formula, case, method, remark, result
decomposition of surface-bound CHC(O)CH₂O to surface-bound CHC(O)CHO and hydrogen adatom on Cu(111), -, RPBE//rev-vdW-DF2, not checked against measurements, reaction energy with each species adsorbed separately -0.24 eV
"Si(111), with one H on each top Si atom", "etch step (*Si)GeH2(OH) → *SiH + GeH(OH)(g) (GeH(OH) leaving), 1.15 nm² cell", r2SCAN+rVV10, this method missed its lab check on desorption, energy change on reaction to the separated products 1.49 eV; desorption energy of the gas-phase product 0.38 eV
"hydroxylated monoclinic ZrO2(-111), with 2.3 terminal OH, 2.3 bridging OH and 2.3 H2O per nm²", "reaction O-H* + HfCl4 → O-HfCl3* + HCl (first ligand exchange), 1.33 nm² cell", rev-vdW-DF2//r2SCAN+rVV10, not checked against measurements, "overall reaction energy ΔE (isolated reactants → isolated products) -1.59 eV; reaction energy ΔE from non-interacting reactants to adsorbed products, desorption not included -1.90 eV; desorption energy of the gas-phase product 0.31 eV"
bare r-TiO₂(110) (r = rutile), "etch step *OH + *OH → *O + H2O(g) (H2O forming from OH and a neighbouring OH; once the site has reacted with 2 HBr), surface area of 1.15 nm² per cell", ωB97M-V//r2SCAN+rVV10, not checked against measurements; sensitive to the slab's thickness; the initial surface may have a lower form, "ΔE to the separated products 2.37 eV; reaction energy to the adsorbed products, before desorption 0.59 eV"